| crystal | symmetry | functional | remark | result |
|---|---|---|---|---|
| Au3KRb2Sb2 | No. 166 | r2SCAN+rVV10 | - | E_form -0.49 eV per atom |
| CuNaS2TeTh | No. 63 | r2SCAN | without LO-TO splitting | maximum zone-center phonon frequency (no LO-TO splitting) 276 cm-1 |
| AgCuI2 | No. 216 | r2SCAN+D4 | - | average volume per atom 30.6 Å³ per atom |
| Co2H9Rb3 | No. 12 | r2SCAN | - | net magnetization 0.00 μ_B/atom |